ZrMoC₂ [P4/mmm, No. 123], (001)-plane biaxial strain: -1.5%
functional: DFT-PBEsol
remark: doubtful
energy relative to the unstrained cell: 12.44 meV/atom

SiGe₅N₈ [Pm, No. 6], +2.25% [010]/[001] shear strain
functional: DFT-PBEsol
energy relative to the unstrained cell: 1.343 meV/atom
shear stress: 1.588 GPa